## vanadium at the [1-10] tilt Σ11 (113) symmetric coincidence-site-lattice grain boundary in FCC Cu, Cu-site substitution at the loosest site, GB area per solute 0.85 nm²
DFT (r2SCAN) results
remark: this method missed its lab check
segregation energy ΔE_seg from a bulk Cu substitutional site (negative if bound): -0.10 eV